Computed values

a-HfO2 (6.7 OH/nm²), reaction O-H* + Ru(PhEt)(Et-chd) → O-Ru(Et-chd)(PhEt·H)* (Ru(PhEt)(Et-chd) = (1-ethyl-1,4-cyclohexadiene)(ethylbenzene)ruthenium), 1.19 nm² slab cell, gas phase at 10 Pa by transition-state theory on rev-vdW-DF2//r2SCAN+rVV10 (remark: this method missed its lab check on sticking probabilities; a lower path may exist; crowded by its periodic images; one patch of a glass that a learned potential made; the product can fall back, so it assumes a further step that takes 1 s; with estimated vibrations) → log₁₀ of the net reaction rate per surface site (s⁻¹) at 150 °C, side reactions ignored -17.1, log₁₀ of the net reaction rate per surface site (s⁻¹) at 250 °C, side reactions ignored -17.0, log₁₀ of the net reaction rate per surface site (s⁻¹) at 350 °C, side reactions ignored -16.9, log₁₀ of the net reaction rate per surface site (s⁻¹) at 450 °C, side reactions ignored -16.8
amorphous Si3N4 at coverages of 4.3 NH2/nm² and 4.3 NH/nm² after conversion of one N-H* site to N-MoOF3* by MoOF4 with release of HF, reaction MoOF3* + H2 → MoHF3(OH)*, 1.16 nm² slab cell, gas phase at 10 Pa by transition-state theory on optB88-vdW//r2SCAN+rVV10 (remark: not checked against measurements; its edge-sharing tetrahedra may be unusually reactive; one patch of a glass that a learned potential made; the product can fall back, so it assumes a further step that takes 1 s; the slab has a lower form; with estimated vibrations) → log₁₀ of the net reaction rate per surface site (s⁻¹) at 150 °C, side reactions ignored -26.7, log₁₀ of the net reaction rate per surface site (s⁻¹) at 250 °C, side reactions ignored -23.5, log₁₀ of the net reaction rate per surface site (s⁻¹) at 350 °C, side reactions ignored -21.4, log₁₀ of the net reaction rate per surface site (s⁻¹) at 450 °C, side reactions ignored -19.8
amorphous SiO2 with a methylated surface, used as a model of SiOCH, having 2.8 Si-CH3 and 1.4 OH per square nanometer, reaction O-H* + SiHCl3 → O-SiHCl2* + HCl, 1.45 nm² slab cell, gas phase at 10 Pa by transition-state theory on HSE06-D3(BJ)//r2SCAN+rVV10 (remark: r2SCAN+rVV10 missed its lab check on sticking probabilities; a higher saddle may lie on the way; one patch of a glass that a learned potential made; the slab may have a lower form) → log₁₀ of the net reaction rate per surface site (s⁻¹) at 150 °C, side reactions ignored -5.0, log₁₀ of the net reaction rate per surface site (s⁻¹) at 250 °C, side reactions ignored -4.2, log₁₀ of the net reaction rate per surface site (s⁻¹) at 350 °C, side reactions ignored -3.6, log₁₀ of the net reaction rate per surface site (s⁻¹) at 450 °C, side reactions ignored -3.2
a-Al2O3 (7.2 OH/nm²), reaction MoCl5 → MoCl4* + Cl* at a full inhibitor layer of hexanethiol (bound by HexSH + OH* → C6H13S* + H2O; 4.5 per nm²), 1.11 nm² slab cell, gas phase at 10 Pa by transition-state theory on r2SCAN+rVV10 (remark: not checked against measurements; a higher saddle may lie on the way; a surface atom is drawn up, over an unknown barrier; an unconfirmed saddle; one patch of a glass that a learned potential made; the product can fall back, so it assumes a further step that takes 1 s; the slab has a lower form; with estimated vibrations) → log₁₀ of the net reaction rate per surface site (s⁻¹) at 250 °C, side reactions ignored -22.2, log₁₀ of the net reaction rate per surface site (s⁻¹) at 400 °C, side reactions ignored -20.3, log₁₀ of the net reaction rate per surface site (s⁻¹) at 550 °C, side reactions ignored -19.1